Simulation summary

Within PBEsol, Sn₃In₃Cu₄ (P3m1) is found to have a formation energy of -0.02 eV per atom.
Within r2SCAN+SOC, Bi₂AsTe (R3̄m) (remark: doubtful: it includes the strain energy of another functional's geometry) is found to have a formation energy of 0.00 eV per atom.